{"compound": "monoclinic Zn(SCN)₂", "space_group": "C2/m, #12", "method": "DFT-HSE06", "computed energy band gap [eV]": 4.55}
{"compound": "MgNiF6", "space_group": "Fm-3m", "method": "a fit to the RPA's screening (on r²SCAN's bands)", "range-separation parameter [Å⁻¹]": 1.30}
{"compound": "orthorhombic Nb₆Mo₅Pt", "space_group": "Immm, #71", "method": "DFT-PBEsol", "net magnetization [μB per atom]": 0.00}
{"compound": "rhombohedral LiPd₃In₄", "space_group": "R-3m, #166", "method": "DFT-r2SCAN", "net magnetization [μB per atom]": 0.00}
{"compound": "rhombohedral MgTaN₂", "space_group": "R-3m, #166", "method": "DFT-r2SCAN", "transport spin polarization (negative if minority spins dominate) [%]": 0.00, "lowest plasma frequency ωp along any direction [eV]": 2.87, "largest plasma energy ħω_p along any direction [eV]": 6.63, "bulk resistivity times mean free path, ρ0λ [10⁻¹⁶ Ω m²]": 11.1, "ρ × λ (best axis) [10⁻¹⁶ Ω m²]": 8.2, "resistivity–mean free path product along the least favorable axis [10⁻¹⁶ Ω m²]": 41.3}
{"compound": "orthorhombic SrZnSnSe₄", "space_group": "Ama2, #40", "method": "r²SCAN+rVV10", "formation energy per atom [eV/atom]": -1.09}
{"compound": "monoclinic Ba₂BiTaO₆", "method": "r²SCAN0", "formation energy per atom [eV/atom]": -2.75}
{"compound": "rhombohedral ZrTa₃C₄", "space_group": "R-3m, #166", "method": "DFT-r2SCAN", "net magnetization [μB per atom]": 0.00}
{"compound": "tetragonal LiZrAs", "space_group": "P4/nmm, #129", "method": "r²SCAN+D4", "average volume per atom [Å³/atom]": 16.9}
{"compound": "monoclinic InNb₃O₉", "space_group": "P2₁, #4", "method": "DFT-PBEsol", "maximum longitudinal piezoelectric stress coefficient [C m⁻²]": 5.21, "hydrostatic charge constant (dh) [pC/N]": 26.02, "maximum electromechanical coupling coefficient k_t² [%]": 19.3, "maximum thickness-shear electromechanical coupling coefficient k² [%]": 9.6, "largest thin-film transverse piezoelectric coefficient e31,f [C m⁻²]": 1.42, "largest ratio of the squared effective piezoelectric coefficient e31,f to the absolute permittivity [GPa]": 4.1}
{"compound": "gamma-InSe", "method": "MPB, on r²SCAN+rVV10 with the gap of HSE06", "minimum wavelength for anomalous GVD in a waveguide [nm]": 1386}
{"compound": "monoclinic Ca₂FePtO₆", "space_group": "P2₁/c, #14", "method": "Boltzmann equation in r²SCAN+U", "wave-like tunneling fraction of the lattice thermal conductivity at 300 K from the Boltzmann transport equation with r2SCAN+U [%]": 8.70, "mean relative phonon linewidth at 300 K (r2SCAN+U) [%]": 2.2}
{"compound": "cubic Sr₃CdO₄", "space_group": "Pm-3m, #221", "method": "r²SCAN+rVV10", "computed Kane energy at the minimum direct band gap [eV]": 0.47}
{"compound": "HfW2O8", "space_group": "P-3m1", "method": "DFT-HSE06", "computed minimum vertical gap between the valence and conduction bands [eV]": 5.40, "density ρ [g cm⁻³]": 5.81, "signed distance to the hull of all other phases (positive above) [meV atom⁻¹]": 11}
{"compound": "tetragonal Nb₅Ga₃ (001) surface", "space_group": "I4/mcm, #140", "method": "DFT-PBEsol", "surface energy γ [J/m²]": 2.34}
{"compound": "rhombohedral Rb₃CuSe₂", "space_group": "R-3c, #167", "method": "r²SCAN+rVV10", "density ρ [g cm⁻³]": 3.56, "signed distance to the hull of all other phases (positive above) [meV atom⁻¹]": -4, "atomisation energy per atom [eV/atom]": 3.04}